[r²SCAN+rVV10] RbLiPaSe3 (space group Cmcm): m_e* along a = 3.6 m_e, electron effective mass along the c axis = 12 m_e, electron effective mass along the b axis = 21 m_e
[r²SCAN] Ti4NbCo5 (space group P4/mmm): bulk modulus B = 166 GPa
[r²SCAN+rVV10] PdSO3 (space group P21/m): formation energy per atom = -0.98 eV atom⁻¹
[r²SCAN] FrHgF3 (space group Pm-3m): mean Bader charge on francium atoms = 0.94 e, mean Bader charge on mercury atoms = 1.31 e, mean Bader charge on fluorine atoms = -0.75 e